| Crystal | Case | Functional | Remark | Transition level above valence band of amorphous La2O3 (+1/0) [eV] |
|---|---|---|---|---|
| interstitial H near the interface of amorphous La2O3 on amorphous SiO2 | 1.8 Å into the amorphous La2O3 from interface 2, bonded to 1 O at charge +1, bonded to 3 La at charge -1 | TASK | one site in one model; a metastable level in HSE06; includes a wider rearrangement of the stack; the H stays a proton, with its electrons on the stack's own atoms; not converged with the cell's size; the same calculation in HSE06 missed its lab check | 3.64 |